Calculated properties

r²SCAN+rVV10 predicts that the etch step (*N)(*O)2Si(OH) + H2O(g) → (*O)2Si(OH)2 + *NH (H2O breaking the Si-N back bond, with a neighbouring group of the surface as the proton's relay) on amorphous Si2N2O with 1.7 NH2, 3.4 OH and 3.4 NH per nm² (at the Si that starts bonded to O at 1.62, O at 1.63, O at 1.63 and N at 1.71 Å, whose 1.71 Å bond breaks, 1.18 nm² cell) (remark: its edge-sharing tetrahedra may be unusually reactive; one patch of a glass that a learned potential made; one site of one small amorphous model; the surface is metastable, as it has a lower form) has a zero-point energy correction to the reaction energy relative to the separated reactants of 0.14 eV.